DFT results

SnGeSe2S2 (P2/m) | PET-OMAD-S (machine-learned potential) (remark: doubtful: it includes the strain energy of another functional's geometry) | alloy formation enthalpy from the P2/m parent compounds SnGeSe4 and SnGeS4: -0.117 meV/atom
SnGeSeS3 (Pm, no. 6) | optB88-vdW | alloy formation enthalpy from the P2/m parent compounds SnGeSe4 and SnGeS4: 4.064 meV/atom